DFT results

Q: What does phonons alone in PBEsol, at 300 K give for rhombohedral Ga2SSr2 (space group R-3m, #166)?
A: The electron mean free path λ (300 K) is 8.2 nm.

Q: What does r2SCAN give for trigonal ReW2 (space group P-3m1, #164)?
A: The average volume per atom is 16 Å^3/atom.

Q: What does PBEsol with the coupling to phonons give for trigonal LaTh2 (space group P-3m1, #164)?
A: The linear specific heat coefficient is 21.58 mJ/(mol K²).

Task: estimate the r²SCAN+rVV10 result for LiBeSb (space group P63mc).
Answer: magnetic moment per atom 0.0 μB per atom

Task: estimate the r2SCAN result for hexagonal Hf4S3Zr (space group P-6m2, #187).
Answer: average volume per atom 19 Å^3/atom

Q: What does r2SCAN give for K2ZnTe2 (space group Ibam) (temperature: 300)?
A: The lattice thermal conductivity along the most conductive direction at 300 K (BTE, r2SCAN) is 1.40 W/m-K, the isotope-pure κph at T = 300 K, averaged over directions (BTE, r2SCAN) is 0.96 W/m-K, the four-phonon scattering rate of heat-carrying phonons normalized to their total rate at 300 K (Boltzmann equation, r2SCAN functional) is 11 % and the mean free path above which phonons carry half of the heat at 300 K (Boltzmann transport, r²SCAN) is 16.5 nm.

Q: What does r2SCAN give for half-Heusler MgNiSb?
A: The bulk resistivity at room temperature is 9 μΩ-cm.

Q: What does r2SCAN give for RbLiPb2Te3 (space group R3m)?
A: The electronic dielectric constant is 9.53.

Task: estimate the optB86b-vdW result for triclinic BF5Hg4 (space group P1, #1).
Answer: magnetic moment per atom 0.0 μB per atom

Task: estimate the r2SCAN result for NbFeP (space group Pnma).
Answer: signed spin polarisation of the current (majority +, minority −) 0.0 %, smallest principal plasma frequency 1.56 eV, largest principal value of the plasma frequency tensor 2.03 eV, electron mean free path–resistivity product λρ_0 38.5 10⁻¹⁶ Ω m², resistivity × electron MFP, best axis 31.3 10⁻¹⁶ Ω m² and ρλ along the worst axis 49.8 10⁻¹⁶ Ω m²

Task: estimate the HSE06 result for 2H-MoS2.
Answer: theoretical VBM–CBM gap 1.4 eV

Q: What does PBEsol give for Y2RhHg (space group Fm-3m) (wavelength: 633, thickness: 10)?
A: The lowest principal plasma energy is 5.54 eV, the ωp,mid/ωp,max (principal values) is 1, the reflectivity at 633 nm is 40 %, the negative of the ratio of the real to the imaginary part of the permittivity at 633 nm is 0.00, the CIE L* is 70 and the red–green coordinate a* is -2.